{"formula": "Si at the C site near the SiO2/polar 4H-SiC interfaces, model no. 3", "case": "z = 5.8 Å on the 4H-SiC side of interface 2 (C-face (000-1) 4H-SiC against SiO2), bonded to 4 Si atoms", "xc": "HSE06", "remark": "one site in one model; this method missed its lab check", "(+1/0) charge transition level above the VBM of 4H-SiC [eV]": 0.33, "E_CBM − ε(+1/0) in 4H-SiC [eV]": 2.81, "Fermi level above the amorphous SiO2 VBM at which charge states +1 and 0 have equal formation energy [eV]": 3.05, "EC − Et (+1/0, a-SiO2) [eV]": 4.42}
{"formula": "V_Si near the interface of Al2O3 on the 4H polytype of SiC, (0001) face", "case": "z = 5.9 Å on the 4H-SiC side of interface 1 (Si-face (0001) 4H-SiC against Al2O3), bonded to 4 C atoms", "xc": "r2SCAN", "remark": "one site in one model; one charge is only metastable; the same calculation in HSE06 missed its lab check", "(-3/-4) charge transition level above the VBM of 4H-SiC [eV]": 2.82}